Calculated properties

transition-state theory on r2SCAN+rVV10 predicts that the reaction C5H5* → C5H4* + H* (ligand's decomposition on a metal; following CpH → C5H5* + H) on clean Pt(111) (1.07 nm² slab cell) (remark: its electronic state is in doubt) has a log10 of the rate constant of crossing the barrier in s⁻¹ (100 °C) of -3.4, a log10 of the rate constant of crossing the barrier in s⁻¹ (200 °C) of 0.3, a log10 of the rate constant of crossing the barrier in s⁻¹ (300 °C) of 2.8 and a log10 of the rate constant of crossing the barrier in s⁻¹ (400 °C) of 4.5.
rev-vdW-DF2 gives chlorine transfer from adsorbed SiH3Cl to the Si-terminated HfSi(210) surface (b < c < a setting) to form adsorbed SiH3 (remark: this method missed its lab check; it probably has a faster way to split) an activation barrier from the adsorbed reactant of 0.02 eV and an energy of the transition state relative to the gas-phase reactant of -1.56 eV.
r²SCAN predicts that an O atom (bonded to 2 In, 1 Ga and 1 Zn; 3.62 Å from the defect) at an O vacancy (charge +2; the missing O was bonded to 3 In and 1 Ga; nearest metals In at 2.0 Å, In at 2.2 Å, Ga at 2.4 Å, In at 2.8 Å and Zn at 3.6 Å) in low-density non-crystalline InGaZnO4 (mass density 4.75 g/cm³) (remark: such values missed their lab check; a learned potential made the glass; includes a lasting rearrangement of the glass) has a quadrupole coupling C_Q of ¹⁷O of 2.98 MHz and a field-gradient asymmetry η of 0.44.
HSE06 predicts that a silver substitutional on silicon (AgSi) in 3C-silicon carbide [F-43m] (3C polytype, charge 0, spin 3/2, about Td symmetry, nucleus: Si with 4 C at 1.88 to 1.89 Å, 5.34 Å from the atom with the most spin, mean of 12 alike) has a net spin on the atom (in its Voronoi cell) of -0.001 electrons and a net p spin on the atom (in its PAW sphere) of -0.001 electrons.
HSE06 on r2SCAN+rVV10 geometries predicts that wurtzite ZnS with Mg on 8.33% of the cation sites (stress-free, one quasi-random Zn44Mg4S48 cell, uniform polarization reversal through the layered hexagonal structure) (remark: not checked against measurements) has a switching barrier of 311.9 meV per formula unit.
rev-vdW-DF2//r2SCAN+rVV10 gives the etch reaction CdF2(s) + 2 H(Me2amd)(g) → Cd(Me2amd)2(g) + 2 HF(g) (Me2amd = N,N'-dimethylacetamidinate) of CdF2(s) [Fm-3m] (remark: only r2SCAN+rVV10 has a lab check's verdict) an overall reaction energy per atom removed of 2.49 eV.
LC-ωPBE-D3(BJ)/SMD//B3LYP-D4 gives the aqueous cleavage of the Si-Si bond of SiH2(NH2)-SiH3 (a cluster model of silicon-rich nitride) by HF2⁻ (3 further explicit waters, etchant at 1 mol/L, associative path) (remark: this method missed its lab check) a Gibbs energy barrier at 25 °C (largest rise from the reactants or any minimum reached first) of 49.2 kJ/mol and a log10 of the Eyring rate per bond in s⁻¹ (25 °C, 1 mol/L of etchant) of 4.2.
r2SCAN+rVV10 predicts that the band of the antisymmetric N-C stretch of CH3 bonded to N (mixed with the rock of CH3 bonded to N; 2 modes per cell) at the reacting site after the step O-SiMe3* + SiH(NMe2)3 → O-SiH(NMe2)2* + SiMe3(NMe2) (earlier: SiMe3(NMe2) binds at O-H and loses NMe2 as HNMe2) on OH-terminated α-cristobalite SiO2(101) with 4.9 single Si-OH groups per nm² (lateral cell size 1.6 nm²) (remark: such values missed their lab check in r2SCAN+rVV10; the product may have lower forms) has a harmonic wavenumber of the band's lowest mode of 1169 cm-1, a harmonic wavenumber of the band's highest mode of 1201 cm-1, a harmonic wavenumber (as seen by a field normal to the surface) of 1180 cm-1 and a harmonic wavenumber (as seen by a field parallel to the surface) of 1193 cm-1.
PBEsol on HSE06 geometries gives the carbon-oxygen pair (CN–ON) in sinoite (disilicon dinitride oxide) (charge +1, spin 1/2, about C1 symmetry, nucleus: Si with 2 O at 1.59 to 1.78 Å, 1 N at 1.69 Å and 1 C at 1.79 Å, 1.79 Å from the atom with the most spin) a net spin on the atom (in its Voronoi cell) of 0.019 electrons.
HSE06-D3(BJ)//r2SCAN+rVV10 predicts that the reaction In* + 3 F* + PEt3(g) → In vacancy + InF3(PEt3)(g) at a top In atom (originally bonded to 6 F) on (01-12) InF3 surface (lateral cell area of 1.17 nm²) (remark: not checked against measurements) has an overall reaction energy per atom removed of 2.94 eV.
optB88-vdW//rev-vdW-DF2 predicts that SiH3SiH2 adsorbed on Ru/Si-terminated CsCl-type RuSi(110) precovered with 14.4 Si per nm² (0.97 nm² cell) (remark: the same calculation in rev-vdW-DF2 missed its lab check on clean surfaces; the surface itself rearranges) has a formation energy (against SiH4(g) and H2(g)) of -0.61 eV.
ωB97X-D3(BJ) predicts that the gas-phase oxidative addition RhCp(CO) + HF → RhHCpF(CO) has a Hirshfeld charge on the Rh in the product of 0.38 e.
transition-state theory with Eckart tunneling on r2SCAN-D4//ωB97X-D3(BJ) gives the gas-phase abstraction Sc(Me-amd)3 + H → Sc(CH3NC(CH2)NCH3)(Me-amd)2 + H2 (Me-amd: N,N'-dimethylacetamidinate) (remark: not checked against measurements) a log10 of the rate constant in cm³ molecule⁻¹ s⁻¹ (100 °C, high-pressure limit) of -11.2, a log10 of the rate constant in cm³ molecule⁻¹ s⁻¹ (200 °C, high-pressure limit) of -11.0, a log10 of the rate constant in cm³ molecule⁻¹ s⁻¹ (300 °C, high-pressure limit) of -10.9 and a log10 of the rate constant in cm³ molecule⁻¹ s⁻¹ (400 °C, high-pressure limit) of -10.8.
LC-ωPBE-D3(BJ)/SMD//B3LYP-D4 gives the aqueous cleavage of the Si-O bond of Si(OH)2-O in the ring Si(OH)2O(SiH2O) (a cluster model of strained SiO2) by HF2⁻ with NH4⁺ (associative mechanism, 3 additional explicit waters, preformed etchant complex at 1 mol/L) (remark: this method missed its lab check) a Gibbs energy of the reactant complex relative to the separated reactants (25 °C) of 14.8 kJ/mol, a Gibbs energy of the first transition state relative to the separated reactants (Si-F forms and H transfer, 25 °C) of 29.2 kJ/mol, a Gibbs energy of the intermediate relative to the separated reactants (adduct, 25 °C) of -22.0 kJ/mol, a Gibbs energy of the second transition state relative to the separated reactants (Si-O breaks and H transfer, 25 °C) of -17.7 kJ/mol and a Gibbs energy of the product complex relative to the separated reactants (25 °C) of -94.9 kJ/mol.
transition-state theory with Eckart tunneling on PBE0-D3(BJ)//ωB97X-D3(BJ) gives the gas-phase protolysis Pt(CH3)3Cp + CH3CH2OH → Pt(CH3CH2O)(CH3)2Cp + CH4 (remark: the same calculation in ωB97M-V missed its lab check on rates) a log10 of the rate constant in cm³ molecule⁻¹ s⁻¹ (100 °C, high-pressure limit) of -38.4, a log10 of the rate constant in cm³ molecule⁻¹ s⁻¹ (200 °C, high-pressure limit) of -33.6, a log10 of the rate constant in cm³ molecule⁻¹ s⁻¹ (300 °C, high-pressure limit) of -30.4 and a log10 of the rate constant in cm³ molecule⁻¹ s⁻¹ (400 °C, high-pressure limit) of -28.1.
HSE06-D3//r2SCAN+rVV10 predicts that CF2 adsorbed on a free monolayer of MoSe2 (coverage 0.66 per nm², intact) (remark: not checked against measurements) has an adsorption energy (negative if bound) of -0.19 eV.